First-principles data

optB88-vdW//rev-vdW-DF2 gives CCHCHCC* → CHCHC* + C2* on Ru(101̄5) (remark: not checked against measurements) a reaction energy for separately adsorbed reactants and products of -0.21 eV.
r2SCAN ΔSCF on r2SCAN+rVV10 geometries gives a surface Zn atom (bonded to 3 O and 2 F; 1.1 Å below the surface's top heavy atom; one of 6 alike) of fluorinated wurtzite ZnO(0001), with 5.6 bridging F per nm² (remark: its lab check passed, but had no case like this; the slab has an unscreened polarization field; the slab's own field lowers the top's lines by roughly 0.2 eV against the substrate's) a Zn 2p3/2 binding energy shift relative to the substrate peak of 0.50 eV and a Zn 2p3/2 BE shift from the substrate line (initial-state part only) of -0.03 eV.
r2SCAN+rVV10 predicts that the reaction BH3(g) → BH2* + H* (dissociative adsorption) at the two atoms of one dimer (bare Si and bare Si) on clean Si(001)-2×1 with one Sn atom just underneath the site (periodic surface cell, 2.36 nm²) (remark: this method missed its lab check on barriers) has an E_a from the adsorbed state of 0.07 eV, a transition-state energy relative to the separated reactants of -2.09 eV and a reverse activation barrier E_a(rev) of 0.04 eV.
DD-r2SCAN predicts that a H interstitial defect paired with the B vacancy in c-BN (most favourable atomic arrangement for each defect charge) (remark: not checked against measurements) has a relaxation volume in charge state -2 with the Fermi level at the valence band maximum of 3.0 Å³, a relaxation volume (charge state -2, electron reservoir at the CBM) of 1.8 Å³, a biaxial strain coefficient of the formation energy ((001) plane, tensile strain positive) in charge state -2, Fermi energy at the valence-band maximum of -119 meV/%, a minimum ∂E_form/∂ε over orientations, uniaxial tension along [110] with lateral relaxation, charge state -2, Fermi level at E_v of -81 meV/% and a max ∂E_form/∂ε for [110] uniaxial stress, tension positive, maximum taken over orientations, charge state q = -2, ε_F = VBM of -40 meV/%.
LAK on r2SCAN geometries gives a Ga atom (bonded to 4 O; 3.71 Å from the defect) at interstitial H (charge -1; as H on metal; nearest metals In at 1.8 Å, In at 1.9 Å, Zn at 2.6 Å, Ga at 2.8 Å and In at 3.4 Å) in InGaZnO₄ (amorphous, low density, 5.24 g/cm³) (remark: such values missed their lab check; a learned potential made the glass; usually not the lowest form at this charge; includes a lasting rearrangement of the glass; the sign means little, as η is near 1) a ⁷¹Ga quadrupole coupling constant (C_Q) of -12.4 MHz.
r2SCAN with HSE06 band edges gives an In-for-Ce substitution in cubic CeO₂ (chemical potentials referenced to the elemental phases) (remark: not checked against measurements) a formation energy ΔE_f with the Fermi level at the center of the bandgap of 7.76 eV and an energetically most favorable charge state, Fermi level halfway between VBM and CBM of -1 e.
HISS gives H added to a threefold-coordinated Si atom (bonded to three C) near the 4H-SiC(11̄00)–SiO₂ interface (0.4 Å on the 4H-SiC side of interface 2) (remark: one site in one model; a lower structure may be missing; the same calculation in HSE06 missed its lab check) a H removal energy referenced to the free atom at E_F = (E_c + E_v)/2 of 4H-SiC (positive if bound) of 2.94 eV and a binding energy relative to an isolated H atom with the Fermi level at the conduction band minimum of 4H-SiC (positive = bound) of 3.57 eV.
DD-PBE0 on HSE06 geometries gives substitutional Cl in C (space group Fd3̄m) (charge +2, spin 1/2, about C3v symmetry, nucleus: C with 3 C at 1.48 Å and 1 Cl at 2.05 Å, with the most spin) a carbon-13 contact hyperfine coupling of 120 MHz, an anisotropic ¹³C HFC A_aniso (A∥ = A_iso + 2A_aniso) of 70.3 MHz and an integrated spin magnetization in the atom's Voronoi volume of 0.563 electrons.
r2SCAN+rVV10 predicts that wz-GaN:Mg,Ta with 16.7% Mg and 8.33% Ta as percentages of all cation sites (zero external stress, random alloy modelled by one Ga₃₆Mg₈Ta₄N₄₈ SQS) (remark: not checked against measurements) has an a of 3.232 Å and a unit-cell edge c of 5.204 Å.
HISS predicts that a Rh interstitial defect in wurtzite GaN (spin-polarized, total moment 1 μB at charge state 0 and 0 μB at charge state -1, not the lowest-energy structure but a metastable one at charge state 0) has a ΔQ (0/-1) of 4.49 amu^½ Å and a largest shift in atomic position between the relaxed 0 and -1 charge states of 0.35 Å.
transition-state theory on optB88-vdW//r2SCAN+rVV10 gives the reaction OH* + BuNH2 → C4H10N* + H2O (BuNH2 = butylamine) on OH-terminated amorphous HfO₂ (6.7 OH nm⁻²) (1.19 nm² supercell, gas pressure 10 Pa) (remark: not checked against measurements; one patch of a glass that a learned potential made) an Arrhenius activation energy of the gaseous product's desorption step, 250 °C of 0.80 eV and a log10 of the first-order rate constant for desorption of the gaseous product in s⁻¹ at 250 °C of 9.1.
RPBE//rev-vdW-DF2 gives the reaction MoOCl3* → MoCl3* + O* on Mo(321) (remark: it probably has a faster way to split; a reactant or product has no intact minimum; further bonds break past the saddle) a reaction barrier measured from the adsorbed reactant of 0.38 eV and a transition-state energy referenced to the vapor-phase reactant of -3.98 eV.
scalar-relativistic Hartree-Fock predicts that a pair of neutral Sn and Pt atoms in vacuum (spin treatment: unrestricted, state: lowest found) (remark: unlike r2SCAN's) has a net unpaired electron count at an internuclear distance of 0.45 Å of 2, a net unpaired electron count at an internuclear distance of 0.6 Å of 2 and a net unpaired electron count at an internuclear distance of 1.5 Å of 2.
ωB97M(2)//PBE0-D3(BJ) predicts that the gas-phase reaction ZrCp(NMe2)3 + H2O → ZrCp(NMe2)2(OH) + HNMe2 (remark: not checked against measurements; the reactants first form a complex; the barrier from the reactants' complex may be much higher) has an enthalpy of activation, ΔH‡, at T = 298 K for a single step, with separated reactants as the zero of enthalpy of -9.2 kJ/mol.
r2SCAN ΔSCF predicts that an In atom (neighbours O at 2.01, 2.05, 2.08, 2.26 and 2.34 Å; nearest metal In at 3.27 Å; 2.51 Å from the defect) at an O vacancy (charge +2; the missing O was bonded to 3 In and 1 Zn; nearest metals In at 2.5 Å, In at 2.5 Å, In at 2.6 Å, Zn at 2.7 Å and In at 3.3 Å) in amorphous In-Ga-Zn oxide (In:Ga:Zn = 10:1:1) (remark: not checked against measurements; a learned potential made the glass; without the cell's charged background, about 0.2 eV higher per unit of positive charge) has an In 3d BE shift vs. mean In BE of the defect-free film of 0.19 eV.
DD-PBE0 on HSE06 geometries predicts that a Mg-for-Sn substitution in rutile SnO₂ (space group P4₂/mnm) (charge 0, spin 1, about C2v symmetry, nucleus: Sn with 6 O at 2.01 to 2.08 Å, 4.68 Å from the atom with the most spin, mean of 2 alike) has an integrated spin magnetization in the atom's Voronoi volume of 0.000 electrons.